First-principles data

Sc2InN3 [Amm2] by r²SCAN -> ρ 5.34 g cm⁻³, energy relative to competing phases 110 meV per atom, E_coh 5.51 eV/atom, DOS at EF 0.06 per eV per atom
SnSc₂SiSe₆ [C2/c] by r²SCAN+rVV10 -> ρ 4.36 g cm⁻³, energy relative to competing phases 27 meV per atom, E_coh 4.50 eV/atom
NbTi₂Zr [P4/mmm] by r²SCAN -> ρ 6.04 g cm⁻³, energy relative to competing phases 95 meV per atom, E_coh 5.28 eV/atom, DOS at EF 1.16 per eV per atom
W₄Ge₃ [P4/nmm] by r²SCAN -> ρ 14.81 g cm⁻³, energy relative to competing phases 107 meV per atom, E_coh 6.11 eV/atom, DOS at EF 0.31 per eV per atom
W₇Si₃ [I422] by r²SCAN -> ρ 15.50 g cm⁻³, energy relative to competing phases 95 meV per atom, E_coh 7.03 eV/atom, DOS at EF 0.56 per eV per atom
InNiPt₂ [P4/mmm] by r²SCAN -> ρ 15.43 g cm⁻³, energy relative to competing phases 40 meV per atom, E_coh 4.97 eV/atom, DOS at EF 0.52 per eV per atom
GaIn₇Fe₆O₂₁ [P2₁/m] by r²SCAN+U -> ρ 6.22 g cm⁻³, energy relative to competing phases 10 meV per atom
LaSe₂F [Imma] by r²SCAN+rVV10 -> ρ 5.20 g cm⁻³, E_coh 4.93 eV/atom
GaSrO [P4/nmm] by r²SCAN -> ρ 4.70 g cm⁻³, energy relative to competing phases 230 meV per atom, E_coh 4.26 eV/atom, DOS at EF 0.29 per eV per atom
TiZn₂Sr₂N₄ [P2₁/m] by r²SCAN -> ρ 5.10 g cm⁻³, E_coh 4.29 eV/atom
Ni₃Nb₂P₄ [Pnma] by r²SCAN+rVV10 -> ρ 6.72 g cm⁻³, energy relative to competing phases -14 meV per atom, E_coh 5.54 eV/atom, DOS at EF 0.40 per eV per atom
GaIr₅Sc₂B₂ [P4/mbm] by r²SCAN -> ρ 14.24 g cm⁻³, energy relative to competing phases -88 meV per atom, E_coh 6.80 eV/atom, DOS at EF 0.11 per eV per atom